DFT results

crystal	space group	system	theory	lattice parameter a [Å]	c [Å]	average distance from the dopant site to its 6 nearest neighbors [Å]	atomic volume change ΔΩ/Ω_0 [%]
rhombohedral RbNa₂AcI₆	R3	actinium-site titanium (TiAc), 1 in 4	r2SCAN meta-GGA	8.262	22.62	2.862	-2.699